First-principles data

Crystal  Symmetry  System  Functional  Remark  Result
α-quartz SiO2  P3221  vacancy of O next to a vacancy of O, net spin 0 μB at charge 0 and 1 μB at charge -1, in a metastable form at charge 0  DD-r²SCAN  -  transition level ε(0/−1) measured from the VBM 8.65 eV; transition level ε(0/−1) measured down from the CBM 1.93 eV
4H-SiC  P6_3mc  Ti_Si–S_C center, most stable geometry for each charge state  hybrid DFT (HSE06)  not checked against measurements  transition level ε(+1/0) measured from the VBM 2.72 eV; shift per unit pressure of the (+1/0) defect level measured from the valence band edge, E_T − E_V 5 meV/GPa; d(E_C − E_T)/dp, +1/0 level -3 meV/GPa